DFT results

α-cristobalite SiO2(101) with 4.9 single silanols per nm², band of the O-H stretch of weakly hydrogen-bonded OH bonded to Si (the higher in wavenumber of 2 such; 2 modes per cell) at the reacting site before the step Ru(chd)(CO)3 → Ru(chd)(CO)2* + CO (chd = 1,3-cyclohexadiene), 1.6 nm² cell | rev-vdW-DF2 (remark: such values missed their lab check in r2SCAN+rVV10) | harmonic wavenumber (intensity-weighted mean): 3621 cm-1